Calculated properties

- Si3N4/Si(111) stack, N atom (bonded to 1 H at 1.04 Å and 3 Si at 1.79 to 1.90 Å; 5.2 Å from the defect's centre; 1.6 Å into the amorphous Si3N4 from the interface) at an N vacancy (charge +1; 1.2 Å into the amorphous Si3N4 from the interface) in a stack: hybrid DFT (HSE06) (remark: one small model of the interface; atoms move off their sites) ground-state intrinsic atomic orbital (IAO) charge on the nitrogen atom -0.93 e
- SiO2 on the polar faces of GaN, N atom (bonded to 4 Ga at 1.86 to 1.95 Å; 1.9 Å from the defect's centre; 1.6 Å into the GaN from the interface at the Ga face (0001) of GaN) at a Ga dangling bond (backed by three N) (charge +1; 1.1 Å into the GaN from the interface at the Ga face (0001) of GaN) in a stack: hybrid DFT (HSE06) (remark: one small model of the interface) ground-state intrinsic atomic orbital (IAO) charge on the nitrogen atom -0.88 e
- fully strained Al0.25Ga0.75N epilayer on GaN(0001), N atom (bonded to 4 Ga at 1.92 to 1.97 Å; 3.2 Å from the defect's centre; 3.5 Å into the GaN from the interface at the N face (000-1) of GaN) at an N vacancy (charge -1; 3.6 Å into the GaN from the interface at the N face (000-1) of GaN) in a stack: hybrid DFT (HSE06) (remark: one small model of the interface; the alloy is an ordered stand-in) ground-state intrinsic atomic orbital (IAO) charge on the nitrogen atom -0.85 e
- slab of GaN with Si3N4-covered polar faces, N atom (bonded to 1 N at 1.64 Å, 2 Si at 1.78 to 1.82 Å and 1 Ga at 2.06 Å; 2.7 Å from the defect's centre; 1.3 Å into the amorphous Si3N4 from the interface at the Ga face (0001) of GaN) at an N dangling bond (backed by two Si and one Ga) (charge +1; 1.3 Å into the amorphous Si3N4 from the interface at the Ga face (0001) of GaN) in a stack: hybrid DFT (HSE06) (remark: one small model of the interface; includes a wider rearrangement of the stack) ground-state intrinsic atomic orbital (IAO) charge on the nitrogen atom -0.71 e